With DFT (PBE), we obtain for a substitutional C impurity at the N site (site 4 of 8) in Ge3Si3N8 (space group #9) (1 in 16) a substitution energy of 2.49 eV.
With optB88-vdW, we obtain for a substitutional vanadium impurity at the W site in NbWSe2Te2 (space group #156) (1 in 4) (remark: doubtful: it includes the strain energy of another functional's geometry) a substitution energy of -0.63 eV.